CoNi₈ (I4/mmm, No. 139) by r2SCAN → mass density 9.27 g/cc, decomposition energy ΔEd (compound minus competing phases) -1 meV per atom, E_coh per atom 4.67 eV per atom, DOS at EF 0.82 per eV per atom
CoInPdSc (P4/nmm, No. 129) by r2SCAN → compression modulus 120 GPa